With N12-SX, we obtain for Li3Nb3FeOs2Sn3 in Imm2 (remark: doubtful: it includes the strain energy of another functional's geometry) a LiNbFeSn–LiNbOsSn mixing energy (F-43m endmembers as reference) of 6.184 meV/atom.